First-principles data

rhombohedral InGaZnO4 (R3m) with Nb substituting for 25% of the Zn (3.1×10²¹ dopants per cm³), crystal with Ga and Zn in separate layers, periodic array of neutral dopants, at the undoped r2SCAN lattice, site symmetry 3m by r2SCAN meta-GGA (remark: not checked against measurements) -> mean radius R_1 of the first coordination shell of Nb 2.089 Å, distance from Nb to its closest neighboring atom 2.027 Å, longest Nb nearest-neighbor bond length 2.255 Å, displacement Δr of Nb relative to the host lattice site 0.10 Å, magnetic moment per dopant atom 2.03 μ_B, mean NN distance d_NN of the replaced atom (undoped host) 1.987 Å